DFT results

NbTaLi2O6 [R3], V(Nb)^0, 40-site supercell, all Δμ = 0 relative to the elemental phases by DFT-PBEsol (remark: doubtful: it includes the strain energy of another functional's geometry) -> formation energy E_f 17.7 eV
Si4CGe3 [Amm2], Ge(i)^0, 32-site supercell, all Δμ = 0 relative to the elemental phases by PBE+D3 (remark: doubtful: it includes the strain energy of another functional's geometry) -> formation energy E_f 0.4 eV